Simulation summary

| formula | case | method | remark | lower limit of log10 of the uptake rate on Ru(0001) over that on bare HfO2 (350 °C) | upper limit of log10 of the uptake rate on Ru(0001) over that on bare HfO2 (350 °C) |
|---|---|---|---|---|---|
| bare Ru(0001) vs. bare amorphous HfO2 | initial uptake of bis(cyclopentadienyl)ruthenium with no inhibitor, precursor at 10 Pa | transition-state theory on rev-vdW-DF2//r2SCAN+rVV10 (no better than guessing on published processes) | this method missed its lab check on sticking probabilities; first steps on ideal surfaces, not a film's selectivity; one patch of a glass that a learned potential made; the limits are for a further step that takes 1 s or no time; this approach missed its lab check on selectivity; uptake on Ru(0001) may be too high; uptake on bare HfO2 is rough | 11.7 | 14.5 |